DFT results

FeTaO4 [P21/c] / PBEsol (remark: not the ground state) / E_form: -2.1 eV atom⁻¹
K3BaSe2Cl [P4/mmm, no. 123] / rev-vdW-DF2 / volume per atom: 40 Å^3/atom